When FeNbS₄ (P2/m) is calculated with rev-vdW-DF2, the computed bandgap is 0.0 eV.
When In₂Ga₂AlSb₅ (R3m) ((0001) biaxial strain, ε = +0.75%) is calculated with r²SCAN, the computed bandgap is 0.0 eV.